TiV2C (Cmcm) by r2SCAN+SOC -> density of states N(E) averaged over approximately E_F ± 0.2 eV 0.655 states/eV per atom
orthorhombic TiSiO4 (Cmmm) by N12 -> transverse acoustic velocity v_T in polycrystalline form 5.993 km/s, θ_D from the mean sound velocity 955.3 K
Cd3Zn2SeSTe3 (Cm) by r2SCAN meta-GGA -> directional harmonic mean hole mass ⟨1/m_h*⟩⁻¹ 0.249 mₑ
monoclinic YCO (C2/m), on the lattice of LaCO by r2SCAN meta-GGA -> calculated minimum vertical band gap 4.059 eV
rhombohedral PtPd3Sc2 (R-3m) by DFT (PBEsol) -> lowest zone-centre optic mode frequency (negative when imaginary) -65.70 cm^-1
cubic CdPd2Mg (Fm-3m) by DFT (PBEsol) -> formation enthalpy -0.57 eV/atom
tetragonal CuZnHf4 (P4/mmm) by SevenNet-0 (machine-learned potential) -> C44 19.64 GPa, Poisson's ratio (Hill) 0.422, isotropic aggregate V_P 3.270 km/s, transverse acoustic velocity v_T in polycrystalline form 1.200 km/s, θ_D from the mean sound velocity 151.2 K
Mg6SO3Se2 (P1), +3% biaxial strain in the (100) plane by SevenNet-0 (machine-learned potential) -> E_strained − E_unstrained 12.22 meV per atom, ⟨σ_∥⟩ (tension positive) 3.528 GPa